DFT results

r2SCAN meta-GGA predicts that MgTl2SiSe4 (I-42m, #121) has an electron effective mass m* of 0.31 m₀.